DFT results

pyrite-type MgO2, -3% biaxial strain in (001), no Poisson relaxation | G0W0+BSE | binding energy of the lowest direct exciton 3.350 eV | energy of the lowest bright exciton 7.927 eV | refractive index at 589 nm with excitons 1.640
double perovskite Sr2AlTaO6 (Fm-3m) | HSE06+BSE | binding energy of the lowest direct exciton 0.748 eV | refractive index at 589 nm with excitons 2.136